We ran r²SCAN+D3(BJ) on AuF2 (Cmce) and found that its density of states within about 0.4 eV of the Fermi level is 0.396 states/eV per atom. When the point defect Br(O) in rocksalt calcia (Fm-3m) (1 in every 16 substituted) is calculated with HSE06, the calculated widest gap near the Fermi level is 5.020 eV and the calculated gap between filled and empty levels is 0.000 eV. In the lab, undoped CaO (rocksalt, Fm-3m) shows a band gap of 6.9 eV. When BaMgO2 (P3_121) is calculated with PBEsol, the calculated band gap is 3.24 eV. When a thin film exposing the (11-20) face of CaNiSi2 (~8 Å thick, indexed on the ordered crystal's axes, outermost Ca replaced by Ba) is calculated with HSE03+SOC, the density of states within about 0.2 eV of the Fermi level is 0.387 states/eV per atom. When a (0 0 1)-oriented CuSiZr surface (Pnma) (film 3.6 angstroms in thickness) is calculated with r2SCAN, the density of states within about 0.2 eV of the Fermi level is 0.707 states/eV per atom. When a (1 1 0)-oriented Fe5MnNi4 surface (P4mm) (film 3.4 angstroms in thickness) is calculated with HSE06 (remark: doubtful: the run may have ended in a false, metastable or unconverged electronic or spin state), the density of states within about 0.2 eV of the Fermi level is 0.275 states/eV per atom and the spin polarisation near the Fermi level is -4.30 %. We ran r2SCAN on the point defect As(O) in pyrite-type iridium dioxide (1 in every 16 substituted) and found that its density of states within about 0.4 eV of the Fermi level is 0.589 states/eV per atom. We ran PBEsol on Na2WO4 (R-3) and found that its highest zone-centre vibration of the computed cell is 934.0 cm⁻¹. When a (0 1 0)-oriented Ba2O2RuSe2 surface (C2/m) (film 6.0 angstroms in thickness) is calculated with HSE12s, the largest spin moment on one atom is 1.503 μB. When the point defect C(i)^0 in IrMg3Y3Zn2 (P31m) (supercell size: 27 atoms) is calculated with r²SCAN+SOC, the density of states within about 0.4 eV of the Fermi level is 0.749 states/eV per atom. When BaCaZn (C2/m) is calculated with HSE06, the calculated band gap is 0.00 eV. We ran MACE-MPA-0 (machine-learned potential) on a (1 1 0)-oriented NiSc surface (Pm-3m) (film 8.8 angstroms in thickness) and found that its surface energy is 1.11 J/m².